Computed values

β-Si3N4 (P63/m), interstitial N, charge +2, spin 1/2, about Cs symmetry by HSE06 -> total nitrogen spin population 0.93 electrons, total silicon spin population 0.07 electrons